formula  space group  functional  result
wurtzite FLi  -  r2SCAN  dh 4.7 pC/N; lowest principal piezoelectric d coefficient (E ∥ polar axis) -13.2 pC/N; highest piezoelectric charge constant in shear 36.2 pC/N; maximum thickness-shear electromechanical coupling coefficient k² 34.2 %
HfN3ScZr  Imm2  PBEsol  electrical resistivity at 300 K 11 μΩ-cm
PS2Sc4Si  I4/mmm  phonons alone in r2SCAN, at 300 K  electronic mean free path ℓ at T = 300 K calculated with r²SCAN 12.4 nm
Ba5Ga6O14  Cmc21  r2SCAN  ρ_calc 5.45 g cm⁻³; formation energy ΔEcp relative to the most competing phases 42 meV per atom; cohesive energy 5.18 eV atom⁻¹